DFT results

At the HSE06 level, Li₂Mg₃Si₂ [R3m] shows a computed minimum direct energy gap of 1.16 eV.
According to HSE06, Mg₂N₃Nb [C2/c] has a computed minimum direct energy gap of 3.02 eV.
At the HSE06 level, Br₃Li₆N [P2₁/c] shows a computed minimum direct energy gap of 3.48 eV.
At the HSE06 level, ordered CuGa₀.₅Al₀.₅Se₂ [I4̄] shows a computed minimum direct energy gap of 1.78 eV.